DFT results

Compound & Symmetry & System & Theory & Remark & Result \\
\hline
α-Al2O3 & R-3c, no. 167 & interstitial copper complexed with a substitutional lanthanum impurity at the aluminum site (Cu_i–La_Al), charge +1, atom: Cu with 6 O at 2.02 to 2.12 Å and 2 Al at 2.17 to 2.26 Å, part of the defect & PBEsol ΔSCF on r2SCAN geometries & such values missed their lab check, which had only other elements & Cu 2p BE shift referenced to the copper-on-aluminum defect with charge -2 2.64 eV \\
α-quartz SiO2 & - & interstitial copper complexed with a substitutional zirconium impurity at the silicon site (Cu_i–Zr_Si), charge +1, atom: Cu with 4 O at 2.03 to 2.14 Å, part of the defect & r2SCAN ΔSCF & such values missed their lab check, which had only other elements & Cu 2p core-level shift with respect to the copper interstitial in the +1 charge state -0.33 eV; initial-state term of ΔE_B(Cu 2p) (reference: interstitial Cu, defect charge +1) -0.14 eV; core-hole screening contribution to the Cu 2p binding-energy shift with respect to the copper interstitial with charge +1 -0.19 eV \\